Calculated properties

Q: What does PBEsol give for Cu2SeSO8 [#38]?
A: The largest single-site spin moment (m_max) is 0.641 μ_B.

Q: What does RPBE give for a PtPdGeSi(001) slab [#11] (6.1 Å thick)?
A: The calculated band gap is 0.00 eV.